First-principles data

We ran PBEsol on a Pt dopant on an Ag site in intermetallic Sc<sub>2</sub>AgAl<sub>2</sub> [P4/mbm, No. 127] (sublattice concentration 1/6) and found that its ΔE<sub>sub</sub> is -1.76 eV.

When Te substituting for Cu in Cu2CdSiSe4 [Pmn21] (1 in 8) is calculated with r2SCAN+D3(BJ), the net spin magnetisation per cell is 1 μ_B and the largest on-site spin moment is 0.282 μ_B.

When BaMnF4 [Cmc21] is calculated with PBEsol (remark: not the ground state), the enthalpy of formation is -3.07 eV atom⁻¹.

When intermetallic CoPtSn<sub>8</sub> [C222, No. 21] is calculated with MACE-MPA-0 (machine-learned potential), the cell volume per atom is 23.5 Å³/atom.

We ran r2SCAN+D3(BJ)-ATM on lithium barium ruthenium oxide (LiBa<sub>2</sub>RuO<sub>6</sub>) [Fm-3m, No. 225] (remark: doubtful: it includes the strain energy of another functional's geometry) and found that its enthalpy of formation is -2.13 eV atom⁻¹.

When a Zn dopant on an Au site in intermetallic LaAuCuGa<sub>2</sub> [Cmme, No. 67] (sublattice concentration 1/6) is calculated with PBEsol, the ΔE<sub>sub</sub> is 0.28 eV.

We ran HSE06 on a Ge dopant on an Al site (11-fold site) in intermetallic CrPt<sub>2</sub>Al<sub>4</sub> [C2/m, No. 12] (sublattice concentration 1/24) and found that its ΔE<sub>sub</sub> is 1.33 eV.

When Sn substituting for Zr in SrZrGeO5 [C2/c] (1 in 4) is calculated with PBEsol, the calculated largest eigenvalue gap in the neighborhood of the Fermi level is 3.581 eV and the calculated energy of the lowest unoccupied state relative to the highest occupied state is 3.581 eV.